DD-PBE0 on HSE06 geometries run on GaN, fluorine substitutional on nitrogen paired with a phosphorus substitutional on nitrogen, charge +1, spin 1/2, about C1 symmetry, nucleus: Ga with 3 N at 1.91 to 1.94 Å, 2.96 Å from the atom with the most spin (remark: this charge is never the stable one; the isotropic part lacks core polarization) finished: isotropic ⁶⁹Ga hyperfine coupling a = 362 MHz, axial ⁶⁹Ga hyperfine coupling b (A∥ = a + 2b) = 40.0 MHz